Simulation summary

[r2SCAN ΔSCF on r2SCAN+rVV10 geometries] pristine Ir(111), surface Ir atom (bonded to 9 Ir, and to C of the adsorbate; 0.1 Å above the adsorbate-free surface's top heavy atom) beside the adsorbed product of the step Cu(acac)2 → Cu(acac)* + acac*, adsorbate coverage of 0.98 per nm² (remark: its lab check passed, but had no case like this; the product may have lower forms): binding energy of the Ir 4f7/2 photoemission line (zero at the Fermi level, calibrated using one measured line) = 60.56 eV, Ir 4f7/2 CLS relative to the substrate component = -0.24 eV, initial-state part of BE(Ir 4f7/2) − BE(substrate Ir 4f7/2) = -0.35 eV, core-hole screening contribution to the Ir 4f7/2 BE shift relative to the substrate signal = 0.11 eV